Mg3N2 (space group P-3m1, No. 164) by HSE06 hybrid DFT => magnetic moment per atom 0.00 μ_B/atom
Li4Ni3Fe4O11 (space group C2/m) by r2SCAN+U => crystal density 5.09 g/cc, energy relative to the most stable decomposition products 16 meV/atom
Ca4HgO5 (space group C2) by HSE06 hybrid DFT => theoretical bandgap energy 3.24 eV
La3In (space group I4/mmm, No. 139) by r2SCAN meta-GGA (remark: the magnetic order is undecided) => largest atomic magnetic moment 0.16 μB, net magnetization 0.06 T, magnitude of the spin polarisation P at the Fermi energy 18 %, E(lowest non-FM order) − E(FM) 1.4 meV per magnetic atom